Computed values

1. Rb4MgMoN4 in I222: r2SCAN magnetic moment 0.00 Bohr magnetons per atom
2. Zr3SeS in P4/nmm: r2SCAN+D4 V/N 20.7 Å3/atom
3. RbCu2TaSe4 in I-4m2: r2SCAN+rVV10 formation energy per atom -0.82 eV/atom
4. SnGe2As4 in I-4: r2SCAN+rVV10 ρ 5.42 g/cm^3, signed distance to the hull of all other phases (positive above) 47 meV per atom, cohesive energy per atom 3.43 eV/atom